Calculated properties

- H-terminated Si(111) (one H per surface Si atom), etch step (*Si)3Si• + CH3Cl(g) → (*Si)3SiCl + CH3(g) (the dangling bond taking Cl from CH3Cl), 1.15 nm² cell: r2SCAN+rVV10 ZPE correction to the activation energy from the adsorbed state -0.06 eV, zero-point vibrational energy (ZPVE) contribution to the transition state energy relative to isolated reactants -0.05 eV, ΔZPE for reactant adsorption 0.01 eV, vibrational zero-point energy of the separated products relative to that of the separated reactants -0.17 eV